r2SCAN on r2SCAN+rVV10 geometries gives one H2 molecule in Si40O70 model of amorphous SiOₓ with x = 1.75 (at one cell's lowest site, centred 3.04 Å from the nearest atom of the undisturbed glass, closest contact H to O 2.78 Å) (remark: not checked against measurements; the glass is a bond-switching model) a solution energy (relative to the free gas, negative if bound) of -0.04 eV.
rev-vdW-DF2//r2SCAN+rVV10 gives EtSH adsorbed on a free monolayer of MoS2 (coverage 0.72 per nm², intact) (remark: not checked against measurements) an adsorption energy (negative if bound) of -0.33 eV.
PBE0-D3(BJ)//ωB97X-D3(BJ) gives gaseous Ge(hmds)⁻ (triplet, anion of: (bis(trimethylsilyl)amido)germanium) (remark: the singlet is spin-contaminated, so the true gap is probably about twice this) a ΔE(triplet → singlet) excluding zero-point energy of 0.21 eV.
r2SCAN on HSE06 geometries gives Al_Si in 4H-silicon carbide (4H polytype, charge 0, spin 1/2, on the hexagonal site of Si, about C1 symmetry, nucleus: C with 3 Si at 1.85 to 1.86 Å and 1 Al at 1.99 Å, 3.23 Å from the atom with the most spin) (remark: the cell is far too small for this state; sensitive to the k-mesh; in a test radical the isotropic part was over 25% off the all-electron value) an A_iso(¹³C) of 7.91 MHz and a ¹³C anisotropic hyperfine parameter b (A∥ = a + 2b) of 6.44 MHz.
harmonic transition-state theory on RPBE//rev-vdW-DF2 gives breakdown of IrO(CH2CHCHCH2) already adsorbed on iridium (111) into IrO* and CH2CHCHCH2* a 200 °C forward rate constant, log10(k/s⁻¹) of 7.6, a 300 °C forward rate constant, log10(k/s⁻¹) of 8.5, a 400 °C forward rate constant, log10(k/s⁻¹) of 9.1 and a log10 of the reverse rate coefficient in s⁻¹ per surface site at 300 °C, for unit coverages of the reacting species of 2.7.
ωB97M-V//ωB97X-D3(BJ) gives the precursor complex in the gas-phase ligand metathesis of MoOCl3 with AlH(CH3)2 giving MoH(O)Cl2 and Al(CH3)2Cl (doublet) (remark: not checked against measurements) a ΔH(298 K) relative to separated reactants of -128.2 kJ/mol.
optB88-vdW//rev-vdW-DF2 gives scission of surface-bound Al(CH3)Cl2 into surface-bound AlCl2 and CH3 on the Al/Ni termination of NiAl(110) (remark: the same calculation in rev-vdW-DF2 missed its lab check) an intrinsic activation energy of the surface step, from the adsorbed reactant of 0.73 eV and a saddle-point energy with respect to the gaseous reactant of -0.85 eV.
optB88-vdW//rev-vdW-DF2 predicts that cyclo[CCHCHCHCHCH]* → cyclo[CCCHCHCHCH]* + H* on C54-type TiSi2(111) with Si termination (remark: not checked against measurements) has a ΔE_rxn (species adsorbed separately) of -0.10 eV.